With DFT-r2SCAN, we obtain for Al4N12ReW5 (space group Amm2) a volume per atom of 10 Å3/atom.